First-principles data

When Magnéli phase V$_5$O$_9$ (P-1, No. 2) is calculated with r2SCAN+rVV10, the modulus of rigidity (G) is 98 GPa and the modulus of elasticity is 255 GPa.
When MgTi3N4 (Cmmm) is calculated with r²SCAN, the modulus of rigidity (G) is 200 GPa and the modulus of elasticity is 478 GPa.
When PtBaSi$_3$ (I4mm, No. 107) is calculated with r²SCAN, the modulus of rigidity (G) is 59 GPa and the modulus of elasticity is 146 GPa.
We ran r²SCAN on Zr9S2 (I41/amd) and found that its modulus of rigidity (G) is 54 GPa and its modulus of elasticity is 140 GPa.